Computed values

Task: estimate the r2SCAN meta-GGA result for orthorhombic Sn2LaKO6 (Amm2, orthorhombic) (remark: doubtful).
Answer: orientationally averaged effective hole mass (harmonic average) 2.012 mₑ

Task: estimate the r2SCAN meta-GGA result for cubic PbNaI3 (Pm-3m, cubic).
Answer: orientationally averaged effective hole mass (harmonic average) 0.147 mₑ

Task: estimate the GGA-PBEsol result for an atomically thin sheet of CdI2 (remark: doubtful).
Answer: orientationally averaged effective hole mass (harmonic average) 0.700 mₑ

Task: estimate the r2SCAN meta-GGA result for an atomically thin sheet of HgPbSe2 (both in-plane lattice constants changed by -1.5%).
Answer: orientationally averaged effective hole mass (harmonic average) 0.138 mₑ, strain energy per atom 3.902 meV/atom and mean in-plane 2D stress (positive = tensile) -1.020 N/m

Q: What does r²SCAN+rVV10 give for tetragonal InMn2NaSe4 (I-42m, tetragonal)?
A: The orientationally averaged effective hole mass (harmonic average) is 1.990 mₑ and the maximum local spin moment is 4.331 Bohr magnetons.

Task: estimate the GGA-PBE result for Al4P3Sb (Amm2).
Answer: orientationally averaged effective hole mass (harmonic average) 0.263 mₑ

Q: What does GGA-PBEsol give for orthorhombic SnZrPb2O6 (Pmm2, orthorhombic) (using the Pb2TiSnO6 cell parameters)?
A: The orientationally averaged effective hole mass (harmonic average) is 0.537 mₑ.

Task: estimate the r2SCAN meta-GGA result for cubic TiSrO3 ((001)-plane biaxial strain: +2%) (remark: doubtful).
Answer: orientationally averaged effective hole mass (harmonic average) 1.221 mₑ

Task: estimate the LAK result for orthorhombic GeCP2H5I3 (Amm2, orthorhombic) (using the SnCP2H5I3 cell parameters).
Answer: orientationally averaged effective hole mass (harmonic average) 0.843 mₑ

Q: What does r²SCAN+D3(BJ) give for trigonal Al2Ga6TeSe7 (P3m1, trigonal) ((10-10)-plane biaxial strain: +0.5%)?
A: The orientationally averaged effective hole mass (harmonic average) is 0.281 mₑ, the strain energy per atom is 0.177 meV/atom and the mean in-plane normal stress in the tension-positive convention is 0.325 GPa.

Task: estimate the GLLB-SC result for CdSnO2 (P4/nmm).
Answer: orientationally averaged effective hole mass (harmonic average) 0.758 mₑ

Task: estimate the GGA-PBEsol result for monoclinic GaAl3Cd2S8 (C2, monoclinic) (remark: doubtful).
Answer: orientationally averaged effective hole mass (harmonic average) 0.664 mₑ

Task: estimate the GGA-PBEsol result for monoclinic TaSbO5 (P2/m, monoclinic).
Answer: orientationally averaged effective hole mass (harmonic average) 1.528 mₑ, Voigt–Reuss–Hill shear modulus 69.26 GPa, Young's modulus (Voigt–Reuss–Hill average) 179.7 GPa, isotropic Poisson ratio (VRH) 0.297 and longitudinal wave speed c_L in a polycrystal 6.014 km/s

Task: estimate the GGA-PBE result for In5Al2P4As3 (R3m) (remark: doubtful: the gap is so narrow that the bands may be inverted).
Answer: orientationally averaged effective hole mass (harmonic average) 0.096 mₑ

Q: What does GGA-PBEsol give for an atomically thin sheet of In4TeSeS2 (uniaxial strain of -2% in the sheet plane, transverse to the shortest primitive vector) (remark: doubtful)?
A: The orientationally averaged effective hole mass (harmonic average) is 0.300 mₑ.

Q: What does GLLB-SC give for InGaAl2P4 (Pm) (+1.5% uniaxial strain along [010])?
A: The orientationally averaged effective hole mass (harmonic average) is 0.421 mₑ.

Q: What does GGA-PBE give for SnPTe3 (P21/c)?
A: The orientationally averaged effective hole mass (harmonic average) is 1.213 mₑ.

Q: What does r2SCAN meta-GGA give for Ba3Si6N2O12 (P-3) (+1% uniaxial strain along [1-100]) (remark: doubtful)?
A: The orientationally averaged effective hole mass (harmonic average) is 1.929 mₑ.

Q: What does r2SCAN meta-GGA give for tetragonal NbAlMg4O8 (I-4, tetragonal) (remark: doubtful)?
A: The orientationally averaged effective hole mass (harmonic average) is 3.073 mₑ.

Q: What does r²SCAN+rVV10 give for tetragonal Ti2HfBa3O9 (P4mm, tetragonal) (under uniaxial strain of -1% in the [001] direction) (remark: doubtful)?
A: The orientationally averaged effective hole mass (harmonic average) is 1.276 mₑ, the strain energy per atom is 1.211 meV/atom and the applied uniaxial stress (σ > 0 for tension) is -3.060 GPa.

Task: estimate the r2SCAN meta-GGA result for LaLuAl2O6 (I-42m) (+3% biaxial strain in the (001) plane, other dimensions held) (remark: doubtful).
Answer: orientationally averaged effective hole mass (harmonic average) 1.303 mₑ

Task: estimate the DFT-LDA result for trigonal GeBi2Sb2S7 (P3m1, trigonal).
Answer: orientationally averaged effective hole mass (harmonic average) 0.384 mₑ

Task: estimate the TPSS result for orthorhombic NbBiO4 (Cmmm, orthorhombic).
Answer: orientationally averaged effective hole mass (harmonic average) 0.365 mₑ

Q: What does GGA-PBEsol give for CsPd2O3 (R-3m) (remark: doubtful)?
A: The orientationally averaged effective hole mass (harmonic average) is 1.026 mₑ.

Q: What does DFT-LDA give for tetragonal LaLiSb2O7 (I-4m2, tetragonal) (-4.5% (001) biaxial strain, out-of-plane dimension fixed) (remark: doubtful)?
A: The orientationally averaged effective hole mass (harmonic average) is 4.453 mₑ.

Task: estimate the GGA-PBEsol result for rhombohedral SnHfZn2O6 (R3, rhombohedral) ((11-20)-plane biaxial strain: +2.4%).
Answer: orientationally averaged effective hole mass (harmonic average) 3.533 mₑ, strain energy per atom 10.89 meV/atom and mean in-plane normal stress in the tension-positive convention 6.366 GPa

Q: What does DFT-LDA give for Pb2SnTiO6 (P4mm)?
A: The orientationally averaged effective hole mass (harmonic average) is 0.567 mₑ.

Q: What does MS2 give for tetragonal ordered W0.75Mo0.25O3 (I4mm, tetragonal) (under uniaxial strain of +0.8% in the [001] direction) (remark: doubtful)?
A: The orientationally averaged effective hole mass (harmonic average) is 1.635 mₑ.

Q: What does PBE+D3(BJ) give for orthorhombic SnO (Pmn21, orthorhombic) (under uniaxial strain of -1% in the [001] direction)?
A: The orientationally averaged effective hole mass (harmonic average) is 0.897 mₑ.

Q: What does GGA-PBEsol give for an atomically thin sheet of ordered PtS0.5Se1.5 (remark: doubtful)?
A: The orientationally averaged effective hole mass (harmonic average) is 0.963 mₑ.

Task: estimate the GGA-PBEsol result for orthorhombic AlBa3As3 (Cmce, orthorhombic) ((001)-plane biaxial strain: +1.5%).
Answer: orientationally averaged effective hole mass (harmonic average) 0.956 mₑ, strain energy per atom 3.633 meV/atom and mean in-plane normal stress in the tension-positive convention 1.194 GPa

Task: estimate the GGA-PBEsol result for orthorhombic TiZrSn2O6 (Pmm2, orthorhombic) (under uniaxial strain of +1.5% in the [010] direction) (remark: doubtful).
Answer: orientationally averaged effective hole mass (harmonic average) 0.479 mₑ